Simulation summary

| formula | space group | functional | result |
|---|---|---|---|
| V-Ru-Ir compound V2RuIr | Amm2 | DFT (r2SCAN) | density of states at the Fermi energy 0.58 per eV per atom |
| Ga2Mg2Se4S | P-3m1 | r2SCAN + spin-orbit coupling | valence-band spin-splitting energy 0.00 meV; valence-band spin-splitting constant 0.00 eV Å; energy separation of the spin-split conduction bands 0.00 meV; coefficient α of the linear-in-k spin splitting in the conduction band 0.00 eV Å |